Simulation summary

According to LDA, Pca2₁ Hf0.5Zr0.5O2 with 12.5% Pr on cation sites, compensated by vacancies on 3.12% of O sites (stress-free, one quasi-random Hf14Zr14Pr4O62 cell) (remark: not checked against measurements) has a mean high-frequency relative permittivity of 5.20.